First-principles data

Formula & Space group & System & Functional & Formation energy per atom [eV/atom] \\
\hline
MgGeO₂ & Pca2₁, No. 29 & ISPIN = 1 & r²SCAN & -2.1 \\
NbOF & P-1 & - & r²SCAN & -2.7 \\
intermetallic Ta₂VFe₄Al & P4/mmm, No. 123 & - & r²SCAN & -0.1 \\
AgGeSiTe4 & P2/c & - & r²SCAN+rVV10 & 0.0 \\
CeMoO3 & Pnma & - & r²SCAN+U & -2.9 \\
yttrium tin selenide (Y₂SnSe₄) & Cmc2₁, No. 36 & - & r²SCAN+rVV10 & -1.7 \\
bismuth aluminum oxide (Bi₂AlO₅) & Pmc2₁, No. 26 & - & r²SCAN+rVV10 & -1.9 \\
intermetallic Ba₃Bi₄ & C2/m, No. 12 & ISPIN = 1 & r²SCAN & -1.0 \\